First-principles data

| Crystal | Space group | Theory | Remark | Enthalpy of mixing ΔH_mix from the Imm2 end members Rb4Al5In and Rb4InGa5 [meV atom⁻¹] |
|---|---|---|---|---|
| ordered Rb2Al1.5In0.5Ga | Imm2 | vdW-DF-cx | doubtful: it includes the strain energy of another functional's geometry | -20.04 |